Calculated properties

DFT-r2SCAN predicts that melt-quenched amorphous Hf₀.₅₉Nb₀.₂La₀.₁₁Al₀.₁O₁.₉₉ (remark: a learned potential made the glass) has a low-frequency dielectric constant of 19.6. DFT-r2SCAN predicts that melt-quenched amorphous indium tin gallium oxide (Sn/(In+Sn+Ga) = 0.42, Ga/(In+Sn+Ga) = 0.07) (remark: a learned potential made the glass) has a low-frequency dielectric constant of 13.9. DFT-r2SCAN gives melt-quenched amorphous ZrTiOx (Zr:Ti = 90:10) (remark: a learned potential made the glass) a low-frequency dielectric constant of 23.9. DFT-r2SCAN gives melt-quenched amorphous Hf₀.₈₆Ti₀.₀₉La₀.₀₅Ox (remark: a learned potential made the glass) a low-frequency dielectric constant of 21.4. DFT-r2SCAN gives melt-quenched amorphous silicon-nitrogen (48 at.% Si and 52 at.% N, density 2.982 g/cm³) (remark: a learned potential made the glass) a low-frequency dielectric constant of 9.50. DFT-r2SCAN gives melt-quenched amorphous Al₀.₄₃Si₀.₃₄B₀.₂₃O₁.₆₇ (remark: a learned potential made the glass) a low-frequency dielectric constant of 5.16. DFT-r2SCAN gives melt-quenched amorphous Si₀.₅₂Sr₀.₃₉Zn₀.₀₉O₁.₅₂ (remark: a learned potential made the glass) a low-frequency dielectric constant of 9.04. DFT-r2SCAN gives amorphous Ge26Se74 (remark: a learned potential made the glass) a low-frequency dielectric constant of 7.96. DFT-r2SCAN gives melt-quenched amorphous Hf₀.₄Si₀.₃₄Al₀.₂₆O₁.₈₇ (remark: a learned potential made the glass) a low-frequency dielectric constant of 9.53. DFT-r2SCAN predicts that melt-quenched amorphous Sn₀.₅₆Ga₀.₁₉Zn₀.₁₆In₀.₀₉O₁.₇ (remark: a learned potential made the glass) has a low-frequency dielectric constant of 15.1. DFT-r2SCAN predicts that amorphous Ta72Ba28 oxide (remark: a learned potential made the glass) has a low-frequency dielectric constant of 16.4. DFT-r2SCAN predicts that melt-quenched amorphous Hf₀.₃₇Zr₀.₃₇Ta₀.₂₆O₂.₁₃ (remark: a learned potential made the glass) has a low-frequency dielectric constant of 20.5. DFT-r2SCAN predicts that melt-quenched amorphous silicon aluminum boron oxynitride (Si₀.₅₉Al₀.₂₇B₀.₁₄O₁.₆₆₄N₀.₀₈₈) (remark: a learned potential made the glass) has a low-frequency dielectric constant of 4.70. DFT-r2SCAN gives amorphous Hf65Ta27Zr8 oxide (remark: a learned potential made the glass) a low-frequency dielectric constant of 20.4. DFT-r2SCAN gives melt-quenched amorphous Si₀.₇₁Ge₀.₂₁Mg₀.₀₈O₁.₉₂ (remark: a learned potential made the glass) a low-frequency dielectric constant of 4.64. DFT-r2SCAN predicts that melt-quenched amorphous zinc indium tin oxide (In/(Zn+In+Sn) = 0.18, Sn/(Zn+In+Sn) = 0.18) (remark: a learned potential made the glass) has a low-frequency dielectric constant of 14.3.